DFT results

Compound & Case & Method & Remark & Result \\
\hline
Si(111), with one H on each top Si atom & etch step (*Si)Si(OH)3 + HF(g) → *SiH + SiF(OH)3(g) (HF breaking the last Si-Si back bond), 1.15 nm² cell & r2SCAN+rVV10 & - & Si-F distance at the transition state (a bond that the reaction forms) 2.11 Å; Si-H distance at the transition state (a bond that the reaction forms) 1.76 Å; fluorine–hydrogen separation in the transition state for the bond that breaks 1.26 Å; TS bond distance of the Si–Si bond cleaved in the reaction 2.66 Å; lower bound on the wavenumber of the unstable (imaginary) mode at the TS 901 cm-1 \\
amorphous SiO2 with 4.1 F per nm² & etch step (*O)SiF3 + CHF3(g) → *OCHF2 + SiF4(g) (CHF3 breaking the last Si-O back bond; once the site has reacted with 1 HF), at the Si that starts bonded to F at 1.56, F at 1.57, F at 1.57 and O at 1.61 Å, whose 1.61 Å bond breaks, 1.45 nm² cell & r2SCAN+rVV10 & one patch of a glass that a learned potential made; one site of one small amorphous model; the surface is metastable, as it has a lower form & Si-F distance at the transition state (a bond that the reaction forms) 1.67 Å; O-C distance at the transition state (a bond that the reaction forms) 2.34 Å; fluorine–carbon separation in the transition state for the bond that breaks 2.61 Å; silicon–oxygen separation in the transition state for the bond that breaks 1.73 Å \\